DFT results

compound & symmetry & theory & V/N [Å³/atom] \\
\hline
CoMoNb6 & Pmmm, orthorhombic & PBEsol & 16.3 \\